Within HSE06 hybrid DFT, corundum-type Mg₄Ta₂O₉ is found to have a calculated bandgap of 6.03 eV.